We ran HSE06 hybrid DFT on orthorhombic BaLaInO4 (barium lanthanum indate) in #29 and found that its theoretical energy gap is 4.16 eV.

We ran GW (G0W0@r2SCAN) on triclinic TaSb7F40 in #2 (start: r²SCAN) and found that its theoretical energy gap is 8.26 eV.

We ran HSEsol on monoclinic Zn8Ge8Sb15As in #5 and found that its theoretical energy gap is 0.56 eV.

When monoclinic Mg2MnNb2O8 in #15 is calculated with HSE06 hybrid DFT, the theoretical energy gap is 3.64 eV.